DFT results

- rhodium beryllium hydride (Rh2BeH2) [#123]: r²SCAN calculated Eg 0.00 eV
- NiAs-type TiTe [P63/mmc]: r²SCAN (remark: the magnetic order is undecided) maximum magnetic moment on an individual atom 0.10 Bohr magnetons, net magnetization 0.03 T, unsigned degree of spin polarisation at EF 10 %, energy of the lowest non-ferromagnetic order relative to the ferromagnetic state 1 meV per magnetic atom